Computed values

According to r2SCAN+rVV10, Li2Ti2WOF14 (Cc, No. 9) has a modulus of elasticity in shear of 20 GPa and a Young's modulus of elasticity of 48 GPa.

At the r2SCAN+rVV10 level, Co2MnF6 (Immm) shows a modulus of elasticity in shear of 47 GPa and a Young's modulus of elasticity of 126 GPa.

At the r2SCAN level, C15 NaAu2 shows a modulus of elasticity in shear of 31 GPa and a Young's modulus of elasticity of 82 GPa.

According to r2SCAN, thallium antimony sulfide (TlSbS2) (P-1, No. 2) has a modulus of elasticity in shear of 11 GPa and a Young's modulus of elasticity of 28 GPa.

According to r2SCAN+rVV10, SrAgBi (P63/mmc) has a modulus of elasticity in shear of 27 GPa and a Young's modulus of elasticity of 67 GPa.

According to r2SCAN+rVV10, SrZnSn (P63/mmc, No. 194) has a modulus of elasticity in shear of 36 GPa and a Young's modulus of elasticity of 85 GPa.

At the r2SCAN level, YNiSi3 (Cmmm, No. 65) shows a modulus of elasticity in shear of 94 GPa and a Young's modulus of elasticity of 227 GPa.

At the r2SCAN level, LuPt2Sn (P63/mmc) shows a modulus of elasticity in shear of 57 GPa and a Young's modulus of elasticity of 153 GPa.

At the r2SCAN level, Nb2Pd2In (P4/mbm, No. 127) shows a modulus of elasticity in shear of 39 GPa and a Young's modulus of elasticity of 109 GPa.

According to r2SCAN+rVV10, La2Pt3Pb2Bi2 (P3m1) has a modulus of elasticity in shear of 24 GPa and a Young's modulus of elasticity of 65 GPa.

According to r2SCAN+rVV10, PbB2O3F2 (P31m, No. 157) has a modulus of elasticity in shear of 65 GPa and a Young's modulus of elasticity of 156 GPa.

At the r2SCAN level, Li2WAl (P4/nmm, No. 129) shows a modulus of elasticity in shear of 28 GPa and a Young's modulus of elasticity of 67 GPa.

According to r2SCAN+U, WMoO6 (Pc) has a modulus of elasticity in shear of 41.7 GPa and a Young's modulus of elasticity of 95 GPa.

According to r2SCAN+rVV10, BaCuAs (P63/mmc, No. 194) has a modulus of elasticity in shear of 39 GPa and a Young's modulus of elasticity of 97 GPa.

According to PBE, gadolinium diboride (GdB2) (P6/mmm, No. 191) has a modulus of elasticity in shear of 128 GPa and a Young's modulus of elasticity of 297 GPa.

According to r2SCAN, 2H-SiC (P63mc) has a modulus of elasticity in shear of 201 GPa and a Young's modulus of elasticity of 466 GPa. As measured, SiC (phase not stated) has a shear modulus of 165 GPa. As measured, SiC (α, P63mc) has a Young's modulus of 390 GPa (ceramic, sintered).

According to r2SCAN+U, Ba2MnRuO6 (I4/mmm, No. 139) has a modulus of elasticity in shear of 86 GPa and a Young's modulus of elasticity of 215 GPa.

At the PBE level, ZrV4N5 (R-3m, No. 166) (treated as non-magnetic) shows a modulus of elasticity in shear of 148 GPa and a Young's modulus of elasticity of 378 GPa.

According to r2SCAN, Li3LuP2 (P-3m1, No. 164) has a modulus of elasticity in shear of 59.6 GPa and a Young's modulus of elasticity of 138 GPa.

According to r2SCAN+rVV10, ZnGaSbTe (R3m, No. 160) has a modulus of elasticity in shear of 30 GPa and a Young's modulus of elasticity of 76 GPa.

At the r2SCAN level, KYTe2 (R-3m, No. 166) shows a modulus of elasticity in shear of 19 GPa and a Young's modulus of elasticity of 48 GPa.

At the r2SCAN level, SrCo2As2 (I4/mmm, No. 139) shows a modulus of elasticity in shear of 40 GPa and a Young's modulus of elasticity of 102 GPa.

According to r2SCAN, V4TcAs4 (I4/m, No. 87) has a modulus of elasticity in shear of 83 GPa and a Young's modulus of elasticity of 205 GPa.

At the r2SCAN+rVV10 level, KBiAs (C2/m, No. 12) shows a modulus of elasticity in shear of 7 GPa and a Young's modulus of elasticity of 20 GPa.

According to r2SCAN+rVV10, TlC8F (P3, No. 143) (treated as non-magnetic) has a modulus of elasticity in shear of 71.6 GPa and a Young's modulus of elasticity of 174 GPa.

At the PBE level, gamma-zirconium monohydride (P42/mmc, No. 131) shows a modulus of elasticity in shear of 26 GPa and a Young's modulus of elasticity of 72 GPa.

At the r2SCAN level, LiMo3C2O2 (P63/mmc) shows a modulus of elasticity in shear of 161 GPa and a Young's modulus of elasticity of 394 GPa.

At the r2SCAN+U level, NiMnO2(OH)2 (P21, No. 4) shows a modulus of elasticity in shear of 103 GPa and a Young's modulus of elasticity of 256 GPa.

According to r2SCAN, Gd3LuAs4 (Pm-3m, No. 221) has a modulus of elasticity in shear of 57 GPa and a Young's modulus of elasticity of 137 GPa.

At the r2SCAN level, LiZnGe (P-6m2) shows a modulus of elasticity in shear of 38.7 GPa and a Young's modulus of elasticity of 95 GPa.

At the PBE level, α-tungsten monoboride (I41/amd, No. 141) shows a modulus of elasticity in shear of 202.2 GPa and a Young's modulus of elasticity of 507 GPa. Experiment gives WB (β, orthorhombic Bf CrB-type, Cmcm) a Young's modulus of 608 GPa.

At the r2SCAN level, Eu2GaAl3 (R-3m, No. 166) shows a modulus of elasticity in shear of 46 GPa and a Young's modulus of elasticity of 110 GPa.